First-principles data

According to DFT-r2SCAN, diffusion of the pair of substitutional Cu and a vacancy on Ti sites along the Σ3 (112)[1-10] symmetric tilt grain boundary in rock-salt TiN (remark: not checked against measurements) has an energy change on moving the defect from bulk TiN to the boundary (negative if energetically favourable) of -1.74 eV.